{"formula": "Ga2B2N2SbAs", "sg": "Cm", "xc": "DFT-r2SCAN", "density of states within about 0.4 eV of the Fermi level [states/eV per atom]": 0.068, "highest zone-centre vibration of the computed cell [cm⁻¹]": 834.9, "energy of mixing from GaBNSb and GaBNAs in the P3m1 structure [meV/atom]": 22.77}
{"formula": "Mo3TiS4Te4", "sg": "P3m1, trigonal", "xc": "N12-SX", "density of states within about 0.4 eV of the Fermi level [states/eV per atom]": 0.199}
{"formula": "Ag2CaSe4", "sg": "I41/a, tetragonal", "xc": "WC", "density of states within about 0.4 eV of the Fermi level [states/eV per atom]": 0.394}
{"formula": "Y3Au2Zn", "sg": "P4/mmm", "xc": "vdW-DF-C09", "density of states within about 0.4 eV of the Fermi level [states/eV per atom]": 0.740}
{"formula": "Al2LuY", "sg": "P4/mmm, tetragonal", "xc": "DFT-HSE06", "density of states within about 0.4 eV of the Fermi level [states/eV per atom]": 0.346, "highest zone-centre vibration of the computed cell [cm⁻¹]": 293.5, "energy of mixing from YAl and LuAl in the Pm-3m structure [meV/atom]": 3.846}
{"formula": "La3Bi6SbAs2", "sg": "C2/m", "case": "-0.5% biaxial strain in the (010) plane", "xc": "MVS", "density of states within about 0.4 eV of the Fermi level [states/eV per atom]": 0.534}
{"formula": "IrCr", "sg": "P4/mmm, tetragonal", "xc": "MS-PBEl", "density of states within about 0.4 eV of the Fermi level [states/eV per atom]": 0.931}
{"formula": "PtSSe", "sg": "P3m1, trigonal", "xc": "DFT (LDA)", "remark": "doubtful: it relaxed to a cell whose proportions differ from the given one's by over 8%", "density of states within about 0.4 eV of the Fermi level [states/eV per atom]": 0.250}